{"compound": "Cu4AlSi", "space_group": "Amm2", "system": "(100) surface", "method": "r2SCAN meta-GGA", "surface formation energy [J m-2]": 1.07}
{"compound": "monoclinic MgZn₃Sb₄", "space_group": "P2₁", "system": "temperature: 300", "method": "Boltzmann equation in r2SCAN", "average lattice thermal conductivity at 300 K from the Boltzmann transport equation with r2SCAN [W/mK]": 1.83, "lowest principal lattice thermal conductivity at 300 K from the phonon Boltzmann equation with r2SCAN force constants [W/mK]": 1.72, "ratio of maximum to minimum directional lattice thermal conductivity at 300 K from the Boltzmann transport equation with the r2SCAN functional": 1.12, "mean fractional phonon linewidth at T = 300 K from r²SCAN Boltzmann transport calculations [%]": 3.82, "off-diagonal fraction κ_OD/κ_L at 300 K (BTE, r2SCAN) [%]": 8.40}
{"compound": "tetragonal Ga₂Al₂Sb₃As", "space_group": "P4̄m2", "method": "r2SCANh", "calculated energy band gap [eV]": 1.13}
{"compound": "Ge5Se6", "space_group": "C2/m", "method": "r2SCAN meta-GGA", "density ρ [g/cm3]": 5.54, "E_compound − E_competing phases [meV/atom]": 111, "cohesive energy (E_coh) [eV/atom]": 3.29, "electronic density of states at the Fermi level N(E_F) [per eV per atom]": 0.38}
{"compound": "orthorhombic BaSrMgP₂", "space_group": "Cmc2₁", "method": "r2SCAN+rVV10", "density ρ [g/cm3]": 3.66, "E_compound − E_competing phases [meV/atom]": 49, "cohesive energy (E_coh) [eV/atom]": 3.82}
{"compound": "rhombohedral MoB₂", "space_group": "R3̄m", "method": "vdW-DF3-opt2", "heat of formation [eV/atom]": -0.35, "lab value": "MoB2 (phase not stated): formation enthalpy = -23 kcal/mol, or -0.332 eV/atom (298 K)"}
{"compound": "triclinic Cr₄Ti₅GeO₁₈", "space_group": "P1", "method": "HSE06, on the structure from r2SCAN+U, of the electrons alone, at long wavelengths", "linear birefringence": 0.147, "index of refraction": 2.292}
{"compound": "monoclinic Ag₂ZnSiO₄", "space_group": "Pc", "system": "carriers: electrons", "method": "HSE06 hybrid DFT", "HSE06 electron effective mass along the lightest direction [m₀]": 0.33, "effective mass m* of electrons along the axis of largest mass from the HSE06 hybrid functional [m₀]": 0.43, "electron density-of-states effective mass (HSE06) [m₀]": 0.37, "assured electron density-of-states effective mass (HSE06) [m₀]": 0.37, "N_v*K* (electrons, HSE06)": 1, "assured electron Fermi-surface complexity factor N_v*K* at the HSE06 level": 1}
{"compound": "cubic RbCrN₂", "space_group": "Fd3̄m", "method": "DFT (PBEsol)", "bulk elastic modulus [GPa]": 121}
{"compound": "monoclinic K₂ZnV₂O₇", "space_group": "C2/c", "method": "r2SCAN+U", "average volume per atom [Å3/atom]": 16.5}
{"compound": "beta-WB", "space_group": "Cmcm", "method": "r2SCAN, intrinsic part, bands filled at 300 K", "spin Hall conductivity σ_SH from the r2SCAN meta-GGA [ħ/e S/cm]": -228, "σ_SH (r2SCAN, spin ∥ spin current) [ħ/e S/cm]": 179}
{"compound": "orthorhombic NO₂F", "space_group": "Cmcm", "system": "(110)-oriented surface", "method": "r2SCAN+rVV10", "surface formation energy [J m-2]": 0.09}